At the r2SCAN with a full core hole level, an O atom (neighbours Ga at 1.86 Å (which has 4 O), Ga at 1.86 Å (4 O), Ga at 1.88 Å (4 O)) in a-InGaZnO4 (low density, 5.24 g/cc) (quenched structure 7, no defects, broadening of 1 eV, energy axis shifted so the ZnO peak matches experiment) (remark: not checked against measurements; a learned potential made the glass) shows an O K-edge absorption intensity at the top of peak 1 of 2 (as a cross section) of 1.33 Mb and an absolute height of the 2nd of 2 peaks in the oxygen K-edge absorption spectrum of 1.08 Mb.